formula, space group, system, functional, dual-sign Seebeck coefficient at 600 K [μV/K]
bismuth telluride (Bi₂Te₃), Fddd, "temperature: 600, bands: hse06, doping: 19", "Boltzmann transport in two models of scattering (r2SCAN's bands fitted to HSE06's, without spin-orbit coupling)", -144
rhombohedral GST124, -, "temperature: 600, bands: hse06, doping: 20", "Boltzmann transport in two models of scattering (r2SCAN's bands fitted to HSE06's, with spin-orbit coupling)", -41